First-principles data

PBEsol run on V3CuN [Pm-3m, No. 221] finished: mean density of states in a window of roughly ±0.2 eV centred on EF = 1.023 states/eV per atom, Voigt–Reuss–Hill shear modulus = 94.24 GPa, modulus of elasticity (Hill average) = 249.4 GPa, elastic stiffness c11 = 401.4 GPa, elastic stiffness c12 = 151.9 GPa, elastic stiffness c44 = 78.02 GPa